Simulation summary

Within DFT-r2SCAN, CdSnO$_2$ in Pmm2 (under 4 GPa pressure) is found to have a hole effective mass m$_h$* harmonically averaged over directions of 0.378 m0.
CsAuHgTe$_2$ in Cmme was studied in WC (remark: doubtful: it relaxed to a cell whose proportions differ from the given one's by over 8%), where its hole effective mass m$_h$* harmonically averaged over directions equals 0.379 m0.
Within DFT-r2SCAN, Cu$_2$MnCl$_4$ in I$\bar{4}$ is found to have a hole effective mass m$_h$* harmonically averaged over directions of 1.955 m0 and a max. atomic spin moment m$_s$ of 4.427 Bohr magnetons.
Within GLLB-SC, 2H-ScCuO$_2$ in P6$_3$/mmc (-0.75% axial strain in the [0001] direction) (remark: doubtful) is found to have a hole effective mass m$_h$* harmonically averaged over directions of 5.010 m0.
C$_3$H$_3$BrO$_2$ in Cmc2$_1$ (under 4 GPa pressure) was studied in rVV10, where its hole effective mass m$_h$* harmonically averaged over directions equals 2.795 m0 and its median optical excitation energy equals 7.503 eV.
Within HSE06+D3(BJ), C12H32N2S9 in C2 (remark: doubtful) is found to have a hole effective mass m$_h$* harmonically averaged over directions of 8.260 m0.
ScHSSe in Cmc2$_1$ (+1% isotropic strain within the (010) plane) was studied in DFT (LDA), where its hole effective mass m$_h$* harmonically averaged over directions equals 0.482 m0.
Within DFT-PBEsol, CsLuZnF6 in P312 (remark: doubtful) is found to have a hole effective mass m$_h$* harmonically averaged over directions of 7.083 m0.